DFT results

rock-salt ZrC (space group Fm-3m) | revPBE+D3 | computed band gap: 0.00 eV
Ba3NiTa2O9 (space group P-3m1) | HSE06 | computed band gap: 5.00 eV